With r²SCAN+rVV10, we obtain for orthorhombic CsKBaCdBi2 (No. 26) a cell volume per atom of 40.5 A^3/atom.
With r²SCAN, we obtain for orthorhombic Eu3In2O7 (No. 36) a cell volume per atom of 14.3 A^3/atom.